Simulation summary

compound; case; functional; remark; solute binding energy relative to a substitutional site in bulk Cu, negative if bound [eV]
Ru at the fcc Cu Σ19(331)[1-10] symmetric tilt grain boundary; substituting for Cu 3.5 Å from the boundary plane, one solute atom per 1.11 nm²; r2SCAN meta-GGA; this method missed its lab check; 0.12